Formula	Space group	Theory	net magnetic moment μ [μB per atom]
Mn2Pd6B	P4/mmm, #123	r²SCAN	1.03
Sc2Si2N4Se	R-3, #148	r²SCAN+rVV10	0.00